Calculated properties

At the DFT (PBEsol) level, wolframite-type NbScO4 (P2/c) (+1% biaxial strain in the (001) plane) shows a volume of 11.7 Å³ per atom. At the DFT (PBEsol) level, Al6P4SbAs (Cm) shows a transverse speed of sound in a polycrystal of 3.690 km/s and an elastic Debye temperature of 435.9 K.